| compound | space group | case | functional | remark | result |
|---|---|---|---|---|---|
| (001)-oriented Cs2CaCl4 surface | Pbam, #55 | - | r²SCAN | - | ionization energy 6.8 eV |
| DyLuCu2O4 | P2/m, #10 | - | HSE06 | 4f levels left out | calculated band gap 3.8 eV |
| Zn2Be8PoTe9 | Cm | - | r²SCAN+rVV10 | - | shear modulus 37 GPa; Young's modulus 92 GPa |
| Sc2VO4(PO4) | I-4m2, #119 | - | r²SCAN | - | net magnetic moment 0.0 μB/atom |
| Sr3Hg9TeS11 | C2, #5 | - | r²SCAN+rVV10 | - | net magnetic moment 0.0 μB/atom |
| TlScS2 | R-3m | - | r²SCAN+rVV10 | - | density 5.69 g/cm³; cohesive energy 4.78 eV/atom |
| Sc3AlO6 | R-3, #148 | ruthenium interstitial (Ru_i) | the study of a defect (r²SCAN, against HSE06's band edges) | - | defect's formation energy in mid-gap, under the growth that favours it 4.32 eV; mid-gap cost of interstitial Ru from its element 4.32 eV |
| ZnAl2SiN4 | I-42m, #121 | - | r²SCAN | - | formation energy -1.3 eV/atom |
| RbGa3Te4 | Pbam, #55 | - | HSE06 | - | calculated band gap 1.5 eV |
| BaCu10MnSb4S13 | Fmm2, #42 | - | HSE06 | - | volume 21 Å³/atom |
| LaNi2Ir3 | P6/mmm | - | PBEsol | - | formation energy -0.4 eV/atom |
| olivine-type calcium thiosilicate | - | - | r²SCAN | - | density 2.27 g/cm³; energy above competing phases -40 meV/atom; cohesive energy 4.72 eV/atom |